Computed values

## chalcopyrite AgAlS2 in I-42d
r²SCAN results
dE_g/dT due to thermal expansion at room temperature: -0.04 meV/K
zero-point lattice expansion (ZPLE) contribution to the band gap ZPR: -22 meV
thermal expansion contribution to the band gap renormalization at room temperature (including zero-point expansion): -25 meV